Compound	Symmetry	System	Functional	Remark	Mean Fermi velocity [10⁵ m/s]
B2 AlCo	Pm-3m	-	PBE	-	3.042
ordered Zr0.5Ti0.5Ge	R-3m	uniaxial [0001] strain of +0.8%	LDA	doubtful	3.654